Simulation summary

When an O atom (bonded to 1 In and 2 Zn; 1.66 Å from the defect) at an O vacancy (charge +2; the missing O was bonded to 1 In, 1 Ga and 1 Zn; nearest metals In at 1.7 Å, Zn at 2.1 Å, Zn at 3.0 Å, Ga at 3.1 Å and Ga at 3.4 Å) in amorphous InGaZnO$_4$ is calculated with HSE06 on r2SCAN geometries (remark: such values missed their lab check; a learned potential made the glass; includes a lasting rearrangement of the glass), the C_Q (e²qQ/h) of ¹⁷O is -6.00 MHz.